According to HSEsol, an ultrathin sheet of C2 Ca1 F6 O6 S2 [R-3] (N = 2 layers) has a calculated Eg^dir of 8.588 eV.